DFT results

At the OFR2 level, hexagonal tungsten carbide shows a density of states N(E) averaged over approximately E_F ± 0.4 eV of 0.159 states/eV per atom.